Computed values

According to PBE+D3(BJ), lead metasilicate in Pm3̄m (-1.6% biaxial strain in the (111) plane) has a calculated energy gap of 1.54 eV.
At the AM05 level, VGeSn in Fdd2 shows a net magnetization of 0.20 Bohr magnetons per atom.
At the r2SCAN+rVV10 level, CdCl2-type NiI2 in R-3m shows a net magnetization of 0.00 Bohr magnetons per atom.
According to DFT (r2SCAN), cadmium manganese hafnium oxide (CdMnHf₂O₆) in Pmc2₁ has a net magnetization of 0.00 Bohr magnetons per atom.
At the DFT (r2SCAN) level, W2MoO9 in P4/mmm (at 8 GPa) shows an average volume per atom of 13.3 Å³ per atom.
At the DFT-PBE level, TiNbN2 in P4/mmm (+0.5% uniaxial strain along [110]) shows a length of lattice vector a of 3.076 Å, a lattice constant c of 4.331 Å, a volumetric mass density of 6.839 g cm⁻³, a mean nearest-neighbor separation of 2.166 Å, a minimum distance from Ti to its nearest neighbors of 2.166 Å and a maximum first-shell Ti–neighbour separation r_max of 2.181 Å.
At the DFT-PBEsol level, ZrTiO4 in I-4m2 (-1% biaxial strain in the (001) plane) shows a length of lattice vector a of 3.847 Å, a lattice constant c of 10.28 Å, a volumetric mass density of 4.435 g cm⁻³, a mean nearest-neighbor separation of 1.974 Å, a minimum distance from Ti to its nearest neighbors of 1.962 Å and a maximum first-shell Ti–neighbour separation r_max of 1.974 Å. Measurements on unstrained ZrTiO4 (orthorhombic, Pbcn) find a density of 5.06 g/cm³.
According to WC, a sheet of tungsten diselenide (-0.5% biaxial strain in its plane) has a m_e* of 0.33 m₀.